DFT results

Compound	Symmetry	System	Functional	Remark	Substitutional energy [eV]
Sn5Ge5Si2	#6	Sb atom occupying a Ge lattice site (Sb_Ge) (next to 2 Ge and 2 Sn), sublattice concentration 1/10	hybrid DFT (HSE06)	doubtful: it includes the strain energy of another functional's geometry	0.5
titanium germanide Ti5Ge3	#193	Co atom occupying a Ge lattice site (Co_Ge), sublattice concentration 1/12	DFT-PBEsol	-	1.8
D03 triiron silicide	-	Au atom occupying a Si lattice site (Au_Si), sublattice concentration 1/8	r2SCAN+rVV10	-	2.2
Pd-Cu-In compound Pd5CuIn2	#55	Ag atom occupying a Cu lattice site (Ag_Cu), sublattice concentration 1/4	hybrid DFT (HSE06)	-	0.2
Pd-In compound Pd2In	#62	Ni atom occupying a Pd lattice site (Ni_Pd) (site 1 of 2), sublattice concentration 1/16	DFT (r2SCAN)	-	1.0
yttrium copper lead sulfide YCuPbS3	#62	Bi atom occupying a Pb lattice site (Bi_Pb), sublattice concentration 1/8	vdW-DF-cx	doubtful: it includes the strain energy of another functional's geometry	1.7
Sr2MgZn	R3m	Ca substituting for Mg, 1 in 7	DFT-PBEsol	-	0.7
Fe3O4 (iron(II,III) oxide)	#38	Cu atom occupying a Fe lattice site (Cu_Fe) (site 1 of 2), sublattice concentration 1/18	hybrid DFT (HSE06)	doubtful: it includes the strain energy of another functional's geometry	1.0
Pt2B	P63/mmc	Au substituting for Pt, 1 in 16	rVV10	-	0.6
In2Ga5P6As	#1	Al atom occupying an In lattice site (Al_In) (next to 2 As and 2 P), sublattice concentration 1/4	r2SCAN+rVV10	-	-0.8
δ-Sb2Te	-	P atom occupying a Sb lattice site (P_Sb) (site 2 of 3), sublattice concentration 1/24	rVV10	-	0.8
yttrium copper selenide YCuSe2	#14	Hf atom occupying an Y lattice site (Hf_Y), sublattice concentration 1/8	MS1	doubtful: it includes the strain energy of another functional's geometry	2.9
iridium nickel silicide Ir3NiSi2	#115	As atom occupying a Si lattice site (As_Si), sublattice concentration 1/8	optB86b-vdW	doubtful: it includes the strain energy of another functional's geometry	1.3
Ru-Co-Ni-Al compound RuCo2Ni3Al6	#25	Ga atom occupying a Ni lattice site (Ga_Ni) (next to 8 Al, 5 Ni and 1 Ru), sublattice concentration 1/6	hybrid DFT (HSE06)	doubtful: it includes the strain energy of another functional's geometry	1.7
wurtzite-stannite copper zinc silicon sulfide	-	Ge atom occupying a Si lattice site (Ge_Si), sublattice concentration 1/4	hybrid DFT (HSE06)	-	1.0
In4Al3P4As3	Cm	S substituting for P (site 3 of 4), 1 in 12	PET-OMat-S (machine-learned potential)	-	-0.3